compound & symmetry & functional & calculated smallest direct gap [eV] \\
\hline
monoclinic As$_2$GeOSi & P2$_1$ & WC & 1.129 \\